Compound & System & Theory & Remark & Energy change on moving the solute from an interstitial site in bulk Ru to the most stable segregation site [eV] \\
\hline
B at the Ru(0001)/TiN(001) coincidence interface & one impurity atom per 1.01 nm², near-coincidence match of 16:11 surface cells, in-plane rotation 4.3°, misfit accommodated by straining TiN 3.1% and -0.2% & r²SCAN & not checked against measurements; an idealized interface, with no sites tried inside the TiN & -1.57 \\